formula  case  method  tellurium 5p content of the orbital vacated by vertical electron removal [%]  RMS radius of the orbital vacated by vertical ionization [Å]
gaseous TeMe(CF3)  name: methyl(trifluoromethyl)tellurium  ωB97M-V//ωB97X-D3(BJ)  94  1.6